First-principles data

compound & symmetry & case & functional & remark & result \\
\hline
MnIr₃Al₂ & #164 & ↑↑↓↓ & r²SCAN & - & net magnetic moment μ 0.00 μB per atom \\
LaY₂Co₂B₂O₃ & #139 & - & r²SCAN & doubtful: it includes the strain energy of another functional's geometry & heat of formation -1.92 eV/atom \\
Cu₄Ni₂SiGeO₁₀ & #8 & uniaxial strain ∥ [001]: +1.5% & r²SCAN & - & largest on-site spin moment 1.696 μB; strain energy per atom 1.654 meV atom⁻¹; uniaxial stress (+ tensile, − compressive) 3.089 GPa \\
BaSi4O9 & P-6c2 & - & r²SCAN & - & lattice constant a 6.512 Å; unit-cell edge length c 9.383 Å; crystallographic density Dx 3.794 g/cm^3; average distance from each atom to its closest neighbor 1.708 Å \\
Mo₃Hg & #223 & - & r²SCAN & - & heat of formation 0.37 eV/atom \\
CaSn2Te3 & P-3m1 & - & HSE06 & - & average volume per atom 32.6 Å3/atom \\
Mo₃Ru₂Ni & #187 & - & GGA-PBEsol & - & lowest optical-branch frequency at the BZ center (negative for an imaginary mode) 68.95 cm⁻¹ \\
Li₂CuBiS₄ & #121 & - & MACE-MPA-0 (machine-learned potential) & - & bulk modulus 39 GPa \\